DFT results

We ran mBEEF on LaAgN (space group P4/nmm, tetragonal) and found that its D(E) averaged from about 0.2 eV below to about 0.2 eV above E_F is 0.603 states/eV per atom. We ran DFT (LDA) on TiAl3-type TaPd₃ (at 10 gigapascals) and found that its D(E) averaged from about 0.2 eV below to about 0.2 eV above E_F is 0.357 states/eV per atom and its average Fermi velocity is 5.369 10⁵ m/s. We ran OFR2 on Ca4Rh2Au2CN (space group I4/mmm) (on the lattice of Sr4Rh2Au2CN) and found that its D(E) averaged from about 0.2 eV below to about 0.2 eV above E_F is 0.311 states/eV per atom. When CrCoF₆ (space group R3̄, rhombohedral) is calculated with WC, the D(E) averaged from about 0.2 eV below to about 0.2 eV above E_F is 0.691 states/eV per atom, the spin polarization near E_F is -100 % and the largest local spin magnetic moment μ_spin is 2.881 Bohr magnetons. When BaCo₂Si (space group P6₃/mmc, hexagonal) (-1.2% (0001) biaxial strain) is calculated with DFT (LDA), the D(E) averaged from about 0.2 eV below to about 0.2 eV above E_F is 1.200 states/eV per atom, the spin polarization near E_F is -41.41 % and the largest local spin magnetic moment μ_spin is 0.477 Bohr magnetons. When YMnPdGe₂ (space group I4̄m2, tetragonal) is calculated with GAM, the D(E) averaged from about 0.2 eV below to about 0.2 eV above E_F is 0.491 states/eV per atom, the spin polarization near E_F is -31.43 % and the largest local spin magnetic moment μ_spin is 3.859 Bohr magnetons. We ran DFT (LDA) on Hf3Pt (space group Pm-3n) (on the lattice of Ti3Pt) and found that its D(E) averaged from about 0.2 eV below to about 0.2 eV above E_F is 0.910 states/eV per atom. We ran MS0 on Zr3CO (space group R-3) and found that its D(E) averaged from about 0.2 eV below to about 0.2 eV above E_F is 0.410 states/eV per atom. We ran r2SCAN+rVV10 on NiAgCu₂Al₆ (space group P3m1, trigonal) and found that its D(E) averaged from about 0.2 eV below to about 0.2 eV above E_F is 0.257 states/eV per atom. We ran DFT-r2SCAN on Mo₂AlN (space group P6₃/mmc, hexagonal) (+1% (112̄0) biaxial strain) and found that its D(E) averaged from about 0.2 eV below to about 0.2 eV above E_F is 0.601 states/eV per atom, its energy relative to the unstrained structure is 2.092 meV atom⁻¹ and its average in-plane stress (tensile positive) is 3.325 GPa. We ran DFT-r2SCAN on Cu₂Al₅ (space group I4/mmm, tetragonal) and found that its D(E) averaged from about 0.2 eV below to about 0.2 eV above E_F is 0.344 states/eV per atom. We ran DFT (LDA) on Ca₅Pb₄Al (space group P4/mmm, tetragonal) (at 1 gigapascals) and found that its D(E) averaged from about 0.2 eV below to about 0.2 eV above E_F is 0.363 states/eV per atom. We ran r2SCAN+SOC on IrCu₄Ag (space group P3m1, trigonal) (ε = +3% along [112̄0], all other strain components zero) (remark: doubtful: the average over energy may be far from the value at the Fermi level itself, and can even change the other way) and found that its D(E) averaged from about 0.2 eV below to about 0.2 eV above E_F is 0.481 states/eV per atom. We ran DFT-HSE06 on YRu (space group Pm3̄m, cubic) (uniaxially strained by -1.5% along [111]) and found that its D(E) averaged from about 0.2 eV below to about 0.2 eV above E_F is 0.484 states/eV per atom, its average Fermi velocity is 9.063 10⁵ m/s, its energy relative to the unstrained structure is 1.290 meV atom⁻¹ and its uniaxial stress σ (positive in tension) is -1.431 GPa. When Y₂RePt₃Si₄ (space group P4̄m2, tetragonal) (+3% (001) biaxial strain) is calculated with DFT-HSE06, the D(E) averaged from about 0.2 eV below to about 0.2 eV above E_F is 0.297 states/eV per atom, the energy relative to the unstrained structure is 24.49 meV atom⁻¹ and the average in-plane stress (tensile positive) is 7.632 GPa. We ran r2SCAN+rVV10 on Sn₆BiAs (space group R3m, rhombohedral) and found that its D(E) averaged from about 0.2 eV below to about 0.2 eV above E_F is 0.407 states/eV per atom. We ran rSCAN on ZnPd2Ag (space group Fm-3m) and found that its D(E) averaged from about 0.2 eV below to about 0.2 eV above E_F is 0.190 states/eV per atom and its average Fermi velocity is 9.497 10⁵ m/s. When TaRu2In (space group Fm-3m) is calculated with LDA (VWN) (remark: doubtful: the average over energy may be far from the value at the Fermi level itself, and can even change the other way), the D(E) averaged from about 0.2 eV below to about 0.2 eV above E_F is 0.172 states/eV per atom. We ran DFT (LDA) on Sc2InO (space group R-3m) (at 3 GPa) and found that its D(E) averaged from about 0.2 eV below to about 0.2 eV above E_F is 0.306 states/eV per atom and its average Fermi velocity is 4.909 10⁵ m/s. When NbFeIr₂ (space group P4/mmm, tetragonal) is calculated with DFT-HSE06, the D(E) averaged from about 0.2 eV below to about 0.2 eV above E_F is 0.252 states/eV per atom, the spin polarization near E_F is -53.26 % and the largest local spin magnetic moment μ_spin is 3.258 Bohr magnetons. We ran DFT (LDA) on HfNb2P (space group Cmcm) (at 20 GPa) and found that its D(E) averaged from about 0.2 eV below to about 0.2 eV above E_F is 0.484 states/eV per atom. When Ta₇Ni (space group I4/mmm, tetragonal) is calculated with vdW-DF3-opt1, the D(E) averaged from about 0.2 eV below to about 0.2 eV above E_F is 0.748 states/eV per atom. We ran rev-vdW-DF2 on TaS2 (space group R-3m) (-1% uniaxial strain along [0001]) and found that its D(E) averaged from about 0.2 eV below to about 0.2 eV above E_F is 0.507 states/eV per atom, its energy relative to the unstrained structure is 0.424 meV atom⁻¹ and its uniaxial stress σ (positive in tension) is -0.567 GPa. When TaTiSe₄ (space group P3̄m1, trigonal) is calculated with r2SCAN+D3(BJ), the D(E) averaged from about 0.2 eV below to about 0.2 eV above E_F is 0.431 states/eV per atom.